According to transition-state theory on RPBE//r2SCAN+rVV10, the etch step (*O)SiF3 + H2(g) → *OH + SiHF3(g) (H2 breaking the last Si-O back bond; once the site has reacted with 2 HF) on OH-terminated amorphous SiO₂ (4.1 OH nm⁻²) (Si site with initial Si-F bond lengths of 1.56, 1.57 and 1.57 Å and Si-O of 1.60 Å, cleavage of the 1.60 Å bond, 1.45 nm² surface cell) (remark: r2SCAN+rVV10 missed its lab check on barriers; one patch of a glass that a learned potential made; one site of one small amorphous model; the surface is metastable, as it has a lower form) has a log10 of the rate of passage through the TS in s⁻¹ per free site from the gas-phase reactant at 1 Torr and 25 °C of -38.5, a log10 of the rate of passage through the TS in s⁻¹ per free site from the gas-phase reactant at 1 Torr and 250 °C of -20.3 and a log10 of the rate of passage through the TS in s⁻¹ per free site from the gas-phase reactant at 1 Torr and 600 °C of -10.7.
According to r2SCAN ΔSCF, a Zn atom (neighbours O at 1.99, 1.99 and 2.03 Å; H at 1.76 Å; nearest metal Ga at 2.89 Å; 1.76 Å from the defect) at an O vacancy holding one H (charge +1; as H on metal; the missing O was bonded to 3 In and 1 Zn; nearest metals In at 1.8 Å, In at 2.5 Å, In at 2.8 Å, In at 2.9 Å and Zn at 3.0 Å) in amorphous InGaZnO4 of low density (5.53 g/cm³) (remark: not checked against measurements; a learned potential made the glass; without the cell's charged background, about 0.2 eV higher per unit of positive charge) has a XPS chemical shift ΔEb of the Zn 2p level relative to its mean in the defect-free film of 0.52 eV.